Simulation summary

When a Hf atom (in Br2HHfS; bonded to S and 2 Br, and to 2 O of the surface) of the adsorbed product of the step O-HfBr3* + H2S → O-HfBr2(SH)* + HBr (earlier: HfBr4 binds at O-H and loses Br as HBr) on α-cristobalite SiO2(101) surface with 4.9 single silanol groups per nm² (coverage 0.61 per nm²) is calculated with PBEsol ΔSCF on r2SCAN+rVV10 geometries (remark: not checked against measurements; the product may have lower forms; less sure for a transition metal in a compound), the core-level Hf 4f7/2 binding-energy shift (relative to Hf bonded to 4 Br in gaseous HfBr4) is -1.01 eV.